{"formula": "polar orthorhombic HfO₂", "sg": "Pca2₁", "case": "Sc_Hf-Si_Hf associate, charge 0, spin 1/2, about C1 symmetry, nucleus: O with 1 Si at 1.77 Å, 1 Sc at 2.57 Å and 1 Hf at 2.65 Å, with the most spin", "xc": "hybrid DFT (HSE06)", "remark": "a lower, rearranged state exists; the electron may be partly the host's own", "principal component of A(¹⁷O) with the smallest absolute value [MHz]": 69.8, "oxygen-17 hyperfine interaction tensor eigenvalue with the middle absolute value [MHz]": 70.7, "¹⁷O principal hyperfine coupling constant (largest in magnitude) [MHz]": -293, "core correction A1c to the ¹⁷O Fermi-contact hyperfine coupling [MHz]": 104}
{"formula": "gaseous Ru(O)H", "case": "name: hydridooxoruthenium", "xc": "binary-encounter-Bethe (BEB) theory on Hartree-Fock orbitals with an ωB97M-V threshold", "remark": "not checked against measurements", "total electron-impact ionization cross section at 10 eV [Å²]": 0.158, "total electron-impact ionization cross section at 12 eV [Å²]": 0.558, "total electron-impact ionization cross section at 15 eV [Å²]": 1.38, "total electron-impact ionization cross section at 20 eV [Å²]": 2.92, "total electron-impact ionization cross section at 30 eV [Å²]": 4.97}
{"formula": "bixbyite In2O3", "sg": "Ia-3", "case": "C on O's site next to interstitial H, charge 0, spin 1/2, about C1 symmetry, nucleus: In with 5 O at 2.14 to 2.22 Å and 1 C at 2.40 Å, 2.4 Å from the atom with the most spin", "xc": "hybrid DFT (HSE06)", "remark": "this charge is never the stable one", "NQCC of ¹¹⁵In [MHz]": -98.2, "asymmetry parameter of the electric-field-gradient (EFG) tensor": 0.55, "net unpaired spin inside the atomic Voronoi polyhedron [electrons]": 0.009, "net s-electron spin within the atom's projector augmented-wave sphere [electrons]": -0.001, "PAW-sphere p spin population of the atom [electrons]": 0.003, "Nd↑ − Nd↓ in the atom's PAW sphere [electrons]": 0.005}
{"formula": "diamond-cubic Ge", "case": "As_Ge-V_Ge associate, total spin moment of 1 μB in the -2 charge state and 0 μB in the -3 charge state", "xc": "hybrid DFT (HSE06)", "remark": "less sure for a partly filled level", "configuration coordinate displacement ΔQ for the -2/-3 transition [amu^½ Å]": 1.60, "maximum ionic displacement between the -2 and -3 charge states [Å]": 0.06}
{"formula": "amorphous InGaZnO_x (In/Ga/Zn molar ratio 4/1/1)", "case": "In atom (neighbours O at 2.02, 2.04, 2.16 and 2.38 Å; H at 1.78 Å; nearest metal Zn at 3.11 Å; 1.78 Å from the defect) at an O vacancy holding two H (charge 0; as two H on metals; the missing O was bonded to 3 In; nearest metals In at 2.1 Å, In at 2.2 Å, In at 2.2 Å, In at 3.0 Å and In at 3.4 Å)", "xc": "HSE06 ΔSCF on r²SCAN geometries", "remark": "not checked against measurements; a learned potential made the glass", "ΔBE(In 3d) relative to the In mean in the defect-free film [eV]": -0.10}
{"formula": "polar orthorhombic (Pca21) HfO2 with Na on 6.25% of the cation sites and compensating vacancies on 4.69% of the O sites", "case": "stress-free, one quasi-random Hf30Na2O61 cell, uniform polarization reversal with oxygen crossing the cation planes, through Pbcm", "xc": "DFT-PBEsol", "remark": "not checked against measurements", "ferroelectric switching barrier [meV per formula unit]": 176.3, "energy offset of the reversed-polarization state from the starting state, without dopant migration [meV per formula unit]": 18.0, "Ps = ΔP/2 along the c axis [μC cm⁻²]": 67.2}
{"formula": "Cu(111) (clean)", "case": "gain peak (mostly the C-O stretch of CO bonded to three Cu) in the infrared difference spectrum (after less before, reacting groups only, field normal to the surface, 20 cm-1 line width) of the step Mo(CO)6 → Mo(CO)5* + CO*, 0.9 nm² surface cell", "xc": "r²SCAN+rVV10", "remark": "such values missed their lab check in r2SCAN+rVV10; the product may have lower forms", "vibrational frequency in the harmonic approximation [1/cm]": 1886}
{"formula": "fivefold-coordinated site on ScF₃(100)", "case": "ligand transfer F* + AlCl(CH3)2 → CH3* + AlFCl(CH3), which hands CH3 to a top Sc atom (originally bonded to 5 F; already with 1 CH3 in place of as many F), 1.62 nm² supercell", "xc": "RPBE//r²SCAN+rVV10", "remark": "r2SCAN+rVV10 missed its lab check on barriers; a higher saddle may lie on the way; a lower path may exist; other bonds change too; the product has a lower form", "overall activation barrier including product desorption (maximum energy increase from any state to a subsequent one) [eV]": 2.56}
{"formula": "amorphous Ga-Zn-O with Ga:Zn = 5:1", "case": "O atom (bonded to 3 Ga; 3.60 Å from the defect) at an O vacancy holding one H (charge +1; as H on metal; the missing O was bonded to 2 Ga and 1 Zn; nearest metals Ga at 1.8 Å, Ga at 2.2 Å, Zn at 2.4 Å, Ga at 2.9 Å and Ga at 3.1 Å)", "xc": "LAK on r²SCAN geometries", "remark": "such values missed their lab check; a learned potential made the glass", "C_Q(¹⁷O) [MHz]": 5.58}
{"formula": "(CH₃)₃CNH₂* → CH₃C(CH₂)(CH₃)NH₂* + H* on Ru(0001) with 1.9 chd per nm²", "case": "1.59 nm² cell, chd: 1,3-cyclohexadiene", "xc": "harmonic transition-state theory on optB88-vdW//rev-vdW-DF2", "remark": "the same calculation in rev-vdW-DF2 missed its lab check on clean surfaces' barriers; any barrier to entering the layer is left out; may be too fast, as any rise to the separated fragments isn't counted", "log₁₀ of the reaction probability per gas-surface collision at 300 °C, without blocking by the layer": -0.3}
{"formula": "TiN(001)/m-HfO₂(010)/TiN(001) stack with 3.7 excess O nm⁻² and an interstitial F", "case": "at a depth of 2.3 Å into the electrode from interface 1, 9.4×10¹³ cm⁻²", "xc": "hybrid DFT (HSE06)", "remark": "one site in one model; the defect moves or rebonds away from this site; another form of the defect shifts it differently; only its sign was checked against measurements", "change in electron barrier height, ΔΦB,n (positive = higher EWF) [eV]": -0.26}
{"formula": "amorphous In-Ga-Zn oxide (In:Ga:Zn = 2:3:1)", "case": "In atom (bonded to 5 O; 3.85 Å from the defect) at an O vacancy (charge +2; the missing O was bonded to 1 In, 2 Ga and 1 Zn; nearest metals In at 2.0 Å, Ga at 2.0 Å, Zn at 2.2 Å, Ga at 2.4 Å and Ga at 3.4 Å)", "xc": "DFT (r2SCAN)", "remark": "not checked against measurements; a learned potential made the glass; includes a lasting rearrangement of the glass; without the cell's charged background, about 0.2 eV higher per unit of positive charge; with the core hole its sign may differ", "initial-state In 1s core-level binding energy shift relative to the In average in the defect-free film [eV]": 0.30, "In 1s binding energy shift in the initial-state approximation, relative to the same atom without the defect [eV]": -0.09}
{"formula": "HfZrO₄", "sg": "Pc", "case": "La_Hf-W_Hf associate, polar orthorhombic phase, Hf and Zr in alternate (001) planes, charge -2, spin 3/2, about C1 symmetry, nucleus: O with 1 W at 2.08 Å, 2 Zr at 2.10 to 2.14 Å and 1 La at 2.29 Å, 2.08 Å from the atom with the most spin", "xc": "r²SCAN on HSE06 geometries", "remark": "in a test radical the isotropic part was over 25% off the all-electron value", "¹⁷O hyperfine coupling (Axx + Ayy + Azz)/3 [MHz]": -1.66, "anisotropic ¹⁷O hyperfine coupling constant b (A∥ = a + 2b) [MHz]": 1.34}
{"formula": "Ir(111) (clean)", "case": "band of the rock of CH3 bonded to Al and Ir (the higher in wavenumber of 2 such; one mode per cell) at the reacting site before the step Cl* + AlMe2* → AlMe2Cl (earlier: AlMe2Cl monomer dissociates at its bond to Cl), 1.0 nm² surface cell", "xc": "r²SCAN+rVV10", "remark": "such values missed their lab check in r2SCAN+rVV10", "vibrational frequency in the harmonic approximation [1/cm]": 784, "harmonic frequency with H replaced by D [1/cm]": 592}
{"formula": "monoclinic ZrO₂", "case": "Si_Zr-Ti_Zr associate, charge -1, spin 1/2, about C1 symmetry, nucleus: Zr with 7 O at 2.07 to 2.25 Å, 3.37 Å from the atom with the most spin", "xc": "hybrid DFT (HSE06)", "remark": "hardly checked against measurements for such a metal; the isotropic part is numerically unsure by about 3 MHz; the isotropic part lacks core polarization", "isotropic component of the ⁹¹Zr hyperfine tensor [MHz]": -3.36}
{"formula": "O vacancy with added H near the interface of Al₂O₃ on GaAs(001) terminated by As", "case": "in amorphous Al₂O₃, 1.8 Å from interface 1, where the upper (001) face of GaAs, terminated by As, meets Al₂O₃", "xc": "hybrid DFT (HSE06)", "remark": "one site in one model; its depth differs with its charge; not checked against measurements", "energy released on binding a free H atom, with the defect in charge state 0 both before and after [eV]": 1.43}